* bixbyite Sc2O3, scandium vacancy (VSc), on Sc bonded to 6 O at 2.12 Å on average, magnetization 1 μB per cell at charge +2 and 0 μB per cell at charge +1: HISS + one-dimensional multiphonon theory with HSE06 coupling (remark: the same atoms are lower as another defect; the spin is unsure; may be a broken-symmetry spin state; such values missed their lab check badly, and real capture can be far faster) hole capture cross section by direct multiphonon emission at room temperature for the defect in charge state +1 1.4e-17 cm²
* zinc-blende InP (F-43m), Na on In's site, net spin 1 μB at charge -1 and 0 μB at charge -2: r²SCAN + one-dimensional multiphonon theory with HSE06 coupling (remark: from an extrapolated curve; near or past the s-wave limit, so it only shows fast capture; such values missed their lab check badly, and real capture can be far faster) hole capture cross section by direct multiphonon emission at room temperature for the defect in charge state -2 2.3e-14 cm²
* bixbyite In2O3, gold on the indium site (AuIn), In sublattice position coordinated by 6 O atoms, mean separation 2.18 Å, total spin magnetization 1 μB (charge state +1), 0 μB (charge state 0), metastable state of the 0 defect: r²SCAN + one-dimensional multiphonon theory with HSE06 coupling (remark: one charge is never the lowest (negative U); other routes probably dominate; such values missed their lab check badly, and real capture can be far faster) electron capture cross section by direct multiphonon emission at room temperature for the defect in charge state +1 2.7e-16 cm²
* HfSiO4 (I4_1/amd), nickel on the hafnium site (NiHf), total spin moment of 3 μB in the -1 charge state and 2 μB in the -2 charge state: HSE06 + one-dimensional multiphonon theory (remark: a real capture probably passes through an excited state; other routes probably dominate; such values missed their lab check badly, and real capture can be far faster) hole capture cross section by direct multiphonon emission at room temperature for the defect in charge state -2 8.2e-20 cm², hole capture cross section by direct multiphonon emission at 150 K for the defect in charge state -2 9.1e-20 cm², hole capture cross section by direct multiphonon emission at 450 K for the defect in charge state -2 1e-19 cm², direct multiphonon hole capture coefficient at room temperature for the defect in charge state -2 5.1e-13 cm³/s, apparent activation energy Eσ for hole capture at charge -2, from the cross-section near 300 K 0.01 eV